Simulation summary

r2SCAN+rVV10 run on β2 phase of the otherwise clean InAs(001)-(2×4) surface, reaction AsH3(g) + Cl* → AsH2* + HCl(g) (exchange with a surface group; the molecule's H atom bonds to the surface group's Cl atom, and the rest of the molecule stays on the surface) at a surface In atom at the trench's edge, H on an adjacent As, 2.96 nm² surface cell finished: transition-state interatomic distance of the H–Cl bond made in the reaction = 1.66 Å, R(As-H) in the transition-state geometry, bond broken = 1.82 Å, R(In-Cl) in the transition-state geometry, bond broken = 3.61 Å, minimum possible magnitude of the imaginary frequency at the saddle point = 641 cm^-1